Simulation summary

formula	space group	experiment	method	remark	theoretical E_gap [eV]
ordered CdTe0.5S0.5	P-4m2, #115	-	GW (G₀W₀@r²SCAN)	-	1.64
In2Zn3Au8	Cmmm, #65	-	HSE06 hybrid DFT	-	0.00
open-framework Si (Si24)	-	band gap = 1.3 eV (Si24, orthorhombic, direct, approximate value)	GW (G₀W₀@r²SCAN)	-	1.16
Mn3VSb2P6O24	R3, #146	-	r²SCAN+U	-	0.94
Sr2AsO4Br	Pbcm, #57	-	HSE06 hybrid DFT	-	5.17
Pm2Cl3	C2/m	-	HSE06 hybrid DFT	4f levels left out	1.08
Pt2Pd5Ni5	C2/m, #12	-	HSE06 hybrid DFT	-	0.00
DySm2Li3S6	C2/m, #12	-	HSE06 hybrid DFT	4f levels left out	2.74
CaBa2Te3	P-3m1, #164	-	HSE06 hybrid DFT	-	2.18
AlSr3Sb3	Pnma, #62	AlSr3Sb3 (Cmce): band gap = 0.7 eV	HSE06 hybrid DFT	-	0.75
In5S5Cl	P21/m	-	HSE06 hybrid DFT	-	1.93
Fe2MnTlBr8	Cm, #8	-	HSE06 hybrid DFT	-	1.64
AlMgFrF6	Imma, #74	-	r2SCAN meta-GGA	-	7.77
BaAu2GeSe2S2	C2	-	HSE06 hybrid DFT	-	1.39
PuSrKCl6	P-31c, #163	-	HSE06 hybrid DFT	-	3.70
BaGeMoO6	P312, #149	-	HSE06 hybrid DFT	-	3.05
CoAl2Cr3S8	R3m	-	HSE06 hybrid DFT	-	1.39
ordered CoIn0.2Al0.8	P4/mmm, #123	-	r2SCAN meta-GGA	-	0.00
InZnYCa	F-43m, #216	-	r2SCAN meta-GGA	-	0.00
MgCr3S6O24	P1, #1	-	HSE06 hybrid DFT	-	1.07
C4H4N4O2Zn	P2_1/c, #14	-	HSE06 hybrid DFT	-	6.61
Mg6ZnVO8	P4/mmm	-	r²SCAN+U	-	1.45
CrCuTe4	C2/m, #12	-	r²SCAN+rVV10	-	0.00
In4MgLa15	P4/mmm, #123	-	r2SCAN meta-GGA	-	0.00